We ran AFQMC on Li2TeS in Cm and found that its crystal binding energy relative to isolated atoms is 3.122 eV per atom.